DFT results

Formula & Symmetry & Case & Theory & Remark & Highest Γ-point phonon frequency [cm⁻¹] \\
\hline
Ge$_{2}$BiGaTe$_{5}$ & Cm, #8 & - & PET-OMat-S (machine-learned potential) & without LO-TO splitting & 192 \\
Nb6RuSn & Pm-3 & - & DFT-HSE06 & without LO-TO splitting & 267 \\
Pb$_{4}$SSe$_{2}$Te & R3m, #160 & pressure: 4 GPa & DFT-r2SCAN & without LO-TO splitting & 215 \\
Pd$_{2}$TaTiSi$_{2}$ & Amm2, #38 & lattice fixed to that of TiTaNi$_{2}$Si$_{2}$ & MACE-MPA-0 (machine-learned potential) & doubtful: it relaxed to a cell whose proportions differ from the given one's by over 8%; without LO-TO splitting & 414 \\